DFT results

TiB<sub>2</sub> (space group P6/mmm), Li hopping between interstitial positions
functional: DFT (r2SCAN)
Bader charge on Li at the saddle point: 0.74 e
magnetic moment of Li at the transition state: 0 μ_B
transition-state relaxation volume: 9.2 Å^3
closest Li-Ti contact in the saddle-point configuration: 1.84 angstrom
closest Li-B contact in the saddle-point configuration: 1.92 angstrom